DFT results

With r2SCAN+rVV10, we obtain for gallium on the indium site (next to 2 N and 2 P) in In3 N1 P2 (No. 119) (1 in 15) a calculated HOMO-LUMO gap of 0.000 eV.